DFT results

MnZn(110) slab in Pm-3m, 8.3 Å thick layer by GGA-PBE → DOS near E<sub>F</sub> (about ±0.2 eV) 0.889 states/eV per atom, spin polarization ratio near the Fermi energy -59.96 %, largest local spin magnetic moment μ<sub>spin</sub> 3.307 Bohr magnetons
WMoB<sub>4</sub>(11-20) slab in R3m, 4.5 Å thick layer by GGA-PBE → DOS near E<sub>F</sub> (about ±0.2 eV) 0.251 states/eV per atom
ScGa<sub>3</sub>N<sub>4</sub> in Pm-3m by GGA-PBEsol → enthalpy of mixing ΔH<sub>mix</sub> from the Fm-3m end members ScN and GaN 79.60 meV atom⁻¹
WO<sub>2</sub>, film, in (110) orientation,, approximately 10 Å thick, with Se on the outermost O sites by r²SCAN → DOS near E<sub>F</sub> (about ±0.2 eV) 0.362 states/eV per atom